formula & symmetry & functional & shear modulus [GPa] & Young's modulus [GPa] & measured \\
\hline
LiMn$_2$FeO$_4$ (lithium manganese iron oxide) & I-42m, No. 121 & r2SCAN+U & 32 & 87 & - \\
NaMgCd6 & P-6m2 & r²SCAN & 17 & 44 & - \\
MgMn2GaGe2 & P4mm & r²SCAN & 36 & 91 & - \\
Hf2TiNbGa2 & P42/mmc & r²SCAN & 63 & 164 & - \\
MgVO$_2$ (magnesium vanadium oxide) & Fd-3m, No. 227 & r2SCAN+U & 118 & 289 & - \\
CaMn$_2$As$_2$ (calcium manganese arsenide) & P-3m1, No. 164 & r²SCAN & 40 & 97 & - \\
Mg$_2$ScN$_2$H & R3m, No. 160 & r²SCAN & 60 & 153 & - \\
Sr$_2$CoGaO$_5$ (strontium cobalt gallium oxide) & P1, No. 1 & r2SCAN+U & 54 & 141 & - \\
TiWN$_2$ (titanium tungsten nitride) & P-6m2, No. 187 & r²SCAN & 242 & 585 & - \\
Fe3(OH)9·H2O & R3 & r2SCAN+U+rVV10 & 38 & 96 & - \\
Hf$_7$VPd$_8$InSn$_7$ & F-43m, No. 216 & r²SCAN & 59 & 153 & - \\
CrS & P63/mmc & r²SCAN & 46 & 118 & - \\
B6O & Cmcm & r²SCAN & 222 & 506 & B6O (R-3m): shear modulus = 204 GPa (isotropic average), Young's modulus = 459 GPa (ceramic, 298 K, with <1% B2O3, extrapolated to zero porosity) \\
Cu$_3$FeGaRh$_3$O$_9$ & P3m1, No. 156 & r2SCAN+U & 52 & 143 & - \\
SrLa$_5$Ni$_2$N$_6$ (strontium lanthanum nickel nitride) & P4/nmm, No. 129 & r²SCAN & 53 & 137 & - \\
Ni$_2$Al$_6$O$_{11}$ (nickel aluminum oxide) & P1, No. 1 & r2SCAN+U & 119.6 & 303 & - \\